Computed values

## tetragonal VZn8 (space group I4/mmm)
r2SCAN results
density of states within about 0.4 eV of the Fermi level: 0.399 states/eV per atom
spin polarisation near the Fermi level: 21.31 %
largest spin moment on one atom: 1.968 μB

## A15 V3Ir, antimony-for-iridium substitution, sublattice concentration 1/8
HSE12s results
density of states within about 0.4 eV of the Fermi level: 0.553 states/eV per atom

## ScHfGa6 (space group P4/mmm), neutral Ga vacancy (next to 8 Ga, 2 Hf and 2 Sc), 32-atom cell
SOGGA results
remark: doubtful
density of states within about 0.4 eV of the Fermi level: 0.332 states/eV per atom

## tetragonal Au2Zn2In (space group I4/mmm), neutral antisite zinc on the indium sublattice, 25-atom simulation cell
HSE06 results
density of states within about 0.4 eV of the Fermi level: 0.285 states/eV per atom

## tetragonal K2TiSnO6 (space group P4mm), lead-for-tin substitution, sublattice concentration 1/4
r2SCAN results
remark: doubtful
density of states within about 0.4 eV of the Fermi level: 0.370 states/eV per atom
net spin moment of the cell: 7.999 μB

## orthorhombic TiNbW2Al12 (space group Pmmm)
mBEEF results
density of states within about 0.4 eV of the Fermi level: 0.344 states/eV per atom

## AlB2-type MnB2 (space group P6/mmm), Li substituting for Mn, 1 in 8
HISS results
remark: not the ground state
density of states within about 0.4 eV of the Fermi level: 0.178 states/eV per atom
spin polarisation near the Fermi level: 44.87 %
net spin moment of the cell: 23 μB
largest spin moment on one atom: 3.697 μB

## triclinic Sc9SbGe6 (space group P1), intermediate pair configuration
HSE12 results
density of states within about 0.4 eV of the Fermi level: 0.376 states/eV per atom

## monoclinic MgCu2V2O8 (space group C2/m)
BEEF-vdW results
remark: not the ground state
density of states within about 0.4 eV of the Fermi level: 0.176 states/eV per atom
spin polarisation near the Fermi level: -59.00 %
largest spin moment on one atom: 0.527 μB

## trigonal Pd2AuAgSn4 (space group P-3m1)
HSE06 results
density of states within about 0.4 eV of the Fermi level: 0.337 states/eV per atom

## tetragonal Zr2NiCu3Si4 (space group P-4m2), silver-for-copper substitution (site 1 of 3), sublattice concentration 1/12
HSE12s results
density of states within about 0.4 eV of the Fermi level: 0.202 states/eV per atom

## In3GaSb4 (space group C2)
PBEsol results
density of states within about 0.4 eV of the Fermi level: 0.425 states/eV per atom

## tetragonal HfZr12Al3 (space group P4/mmm), neutral zirconium vacancy (site 1 of 5), 32-atom simulation cell
rMS-RPBEl results
density of states within about 0.4 eV of the Fermi level: 1.057 states/eV per atom

## monoclinic Mn2FeGaC (space group P2/m)
N12 results
remark: doubtful: the result may owe much to the strain of another method's geometry
density of states within about 0.4 eV of the Fermi level: 0.979 states/eV per atom
spin polarisation near the Fermi level: -33.93 %
largest spin moment on one atom: 2.091 μB

## monoclinic TiMo3S5Se3 (space group Cm), neutral sulfur vacancy (site 4 of 5), 24-atom simulation cell
GFN1-xTB (tight binding) results
remark: doubtful: it relaxed to a cell whose proportions differ from the given one's by over 8%
density of states within about 0.4 eV of the Fermi level: 0.478 states/eV per atom

## tetragonal La5Ag2Sb (space group I4/mcm), copper-for-silver substitution, sublattice concentration 1/8
r2SCAN results
density of states within about 0.4 eV of the Fermi level: 1.136 states/eV per atom

## tetragonal La2AgZn3Ga4 (space group P-4m2), neutral zinc vacancy (4-fold site), 30-atom simulation cell
r2SCAN+SOC results
density of states within about 0.4 eV of the Fermi level: 0.430 states/eV per atom

## orthorhombic Ta2Si (space group Pnma), cobalt-for-tantalum substitution (10-fold site), sublattice concentration 1/16
HSE06 results
density of states within about 0.4 eV of the Fermi level: 0.307 states/eV per atom
spin polarisation near the Fermi level: -0.38 %
net spin moment of the cell: 2.325 μB
largest spin moment on one atom: 1.955 μB

## rhombohedral Sc2Hf2Co3 (space group R-3m)
HSE06 results
density of states within about 0.4 eV of the Fermi level: 0.291 states/eV per atom

## rhombohedral NbMo6 (space group R-3)
r2SCAN+D3(BJ)-ATM results
density of states within about 0.4 eV of the Fermi level: 0.526 states/eV per atom

## hexagonal TaNbW2S8 (space group P-6m2), neutral tantalum vacancy, 48-atom simulation cell
r2SCAN results
density of states within about 0.4 eV of the Fermi level: 0.318 states/eV per atom

## rock-salt ZrC, gadolinium-for-zirconium substitution, sublattice concentration 1/16
r2SCAN results
density of states within about 0.4 eV of the Fermi level: 0.163 states/eV per atom
spin polarisation near the Fermi level: -0.07 %
net spin moment of the cell: 6.946 μB
largest spin moment on one atom: 6.758 μB

## tetragonal SrHfPd2 (space group P4/mmm), neutral palladium vacancy, 32-atom simulation cell
r2SCAN results
density of states within about 0.4 eV of the Fermi level: 0.591 states/eV per atom

## trigonal Hf3TaS7Se (space group P3m1)
optB88-vdW results
remark: doubtful
density of states within about 0.4 eV of the Fermi level: 0.222 states/eV per atom